Relaxed structures from a DFT study of the gas-phase oxidative addition RhH(CO)3 + Cl2 → RhHCl2(CO)3

They can include metastable forms and fragments. Learned potentials proposed many of the starting structures.

A free molecule (3 C, 2 Cl, 1 H, 3 O and 1 Rh atoms, singlet), relaxed in ωB97X-D3(BJ):
10
pbc="F F F"
Rh 0.095 0.109 0.2
C -1.015 -0.817 1.512
O -1.63 -1.319 2.31
C -0.72 -0.832 -1.517
O -1.153 -1.33 -2.428
C 1.378 1.235 -0.748
O 2.135 1.904 -1.245
Cl 1.716 -1.561 0.397
Cl -1.492 1.819 0.074
H 0.686 0.792 1.445
